Computed values

## hydroxylated α-cristobalite SiO$_2$(101) (single silanols, 4.9 OH/nm²), C atom (in C4H10AlO4; bonded to H, O and 2 C) of the adsorbed product of the step O-AlMe(OiPr)* + O3 → O-Al(OiPr)(OOOMe)* (earlier: AlMe2(OiPr) monomer binds at O-H and loses Me as CH4), coverage = 0.61/nm2
r²SCAN ΔSCF on r²SCAN+rVV10 geometries results
remark: its lab check passed, but had no case like this; the product may have lower forms
C 1s XPS peak position on a binding-energy scale zeroed at the adsorbate-free surface's vacuum level and calibrated with one measured line: 291.95 eV